Q: What does vdW-DF2 give for monoclinic Ba2H3N3Sr4 (C2/m) (biaxially strained by +1% in the (010) plane)?
A: The electron band mass is 0.58 m_0.

Task: estimate the DFT-HSE06 result for rhombohedral AgAu3In4O8 (R-3m).
Answer: calculated smallest valence-to-conduction band gap at the same k-point 1.259 eV